DyNi2Ge2 (I4/mmm): calculated and measured properties

Lattice constant c: experiment: 9.758 Å (CeAl2Ga2 type) | calculated: PBEsol 9.665 Å
Lattice constant a: experiment: 4.035 Å (CeAl2Ga2 type) | calculated: PBEsol 4.026 Å